Compound	Case	Functional	Remark	Thermal conductivity (lattice part, 200 K) [W/m-K]	Thermal conductivity (lattice part, 400 K) [W/m-K]	Thermal conductivity (lattice part, 600 K) [W/m-K]
bixbyite In₂O₃	substitutional ruthenium impurity at the indium site, indium site with S₆ site symmetry, charge +2, 3 unpaired electrons, no scattering by free carriers, 1e20 defects per cm³	PBEsol (partly with r²SCAN force constants) + T-matrix and Boltzmann transport	the same calculation in r2SCAN missed its lab check on dopants that give free carriers; the defect's scattering is probably a little low; leaves out scattering by the defect's spin or reorientation; the change in the bonds probably reaches beyond the atoms calculated	19.3	8.67	5.85